DFT results

Formula & Symmetry & Case & Theory & Remark & Result \\
\hline
K$_3$Ir$_2$O$_6$ & R$\bar{3}$ & Ba substitutional on K, 1 in 12 & r2SCAN+D3(BJ)-ATM & doubtful: it includes the strain energy of another functional's geometry & ΔE$_{sub}$ -2.9 eV \\
Sr3Al2Si2 & Immm & Sn substituting for Si, 25% Sn & DFT (PBEsol) & - & DOS within ~0.4 eV of E$_F$ 0.368 states/eV per atom \\
CaLaSi$_2$ & Cmcm & (001) surface, 6.6 Å film & r2SCAN meta-GGA & - & workfunction 3.5 eV \\
Ga$_4$Al$_2$P$_5$As & P3m1 & neutral vacant Ga site (site 2 of 4), 36-atom cell & optPBE-vdW & - & maximum atom-resolved spin moment 0.253 μB \\
Zn$_2$SnSe$_2$S$_2$ & P2 & - & SOGGA11 & - & hole effective mass m$_h$* harmonically averaged over directions 0.656 m_e; median optical transition energy 5.542 eV; mixing energy relative to Zn$_2$SnSe$_4$ and Zn$_2$SnS$_4$ in the P$\bar{4}$2m structure 6.283 meV per atom \\
4H-tin(IV) sulfide & P6$_3$mc & Ag substitutional on Sn, 1 in 8 & Hartree-Fock & doubtful & calculated E$_{LUMO}$ − E$_{HOMO}$ 0.000 eV \\
ordered BaGa$_3$Si$_{0.5}$Ge$_{0.5}$ & Amm2 & - & DFT (PBEsol) & - & formation energy -0.4 eV per atom \\
Rh2CuGe & Fm-3m & neutral N interstitial, 32-atom cell, from the pure elements & DFT (PBEsol) & - & energy of formation 2.9 eV \\
SnTe$_3$ & P4/nmm & (100) surface, 8.8 Å film & DFT (PBEsol) & - & average nearest-neighbor distance 2.909 Å; vertical distance between the film's topmost and bottommost nuclei 7.068 Å; separation of the closest pair of atoms 2.728 Å \\
TaMo$_2$SnS$_8$ & P$\bar{6}$m2 & neutral vacant Mo site, 36-atom cell & SCAN+rVV10 & - & DOS within ~0.4 eV of E$_F$ 0.246 states/eV per atom \\
ullmannite-type IrSbSe & - & (001) surface, 9.3 Å film & DFT (PBEsol) & - & surface energy per unit area 1.3 J m⁻² \\
Mg5TiIr6 & Immm & (001) surface, 6.5 Å film & r2SCAN+D3(BJ) & - & DOS within ~0.2 eV of E$_F$ 0.725 states/eV per atom \\